We ran HSE06 hybrid DFT on In4GaAlN3As3 (Cm) (at 5 GPa) and found that its density of states within about 0.4 eV of the Fermi energy is 0.099 states/eV per atom.

When AgAuNb16 (C2/m, no. 12) is calculated with r2SCAN meta-GGA, the density of states within about 0.4 eV of the Fermi energy is 0.912 states/eV per atom.

When Bi3In4SbSn4 (P-43m, no. 215) (under 1.5 GPa) is calculated with DFT (PBEsol) (remark: doubtful), the density of states within about 0.4 eV of the Fermi energy is 0.317 states/eV per atom.

When GeMn2Rh3 (P63/mmc, no. 194) (at the lattice parameters of Mn2Co3Ge) is calculated with DFT (PBEsol), the density of states within about 0.4 eV of the Fermi energy is 0.902 states/eV per atom, the electron spin polarization in an energy window around EF is 4.90 % and the highest spin moment of any atom is 3.267 μ_B.

When CuO (P21/c) (on the lattice of AgO) is calculated with DFT (PBEsol), the density of states within about 0.4 eV of the Fermi energy is 0.870 states/eV per atom.

When FeNi12Pt3 (P4/mmm, no. 123) is calculated with r2SCAN meta-GGA, the density of states within about 0.4 eV of the Fermi energy is 1.008 states/eV per atom, the electron spin polarization in an energy window around EF is -67.82 % and the highest spin moment of any atom is 3.113 μ_B.

When Nb2GaSn3 (Fdd2) (on the lattice of Nb2Sn3Pb) is calculated with HISS+SOC, the density of states within about 0.4 eV of the Fermi energy is 0.362 states/eV per atom.

We ran DFT-LDA on La3Ni2S6 (I4/mmm, no. 139) and found that its density of states within about 0.4 eV of the Fermi energy is 0.663 states/eV per atom.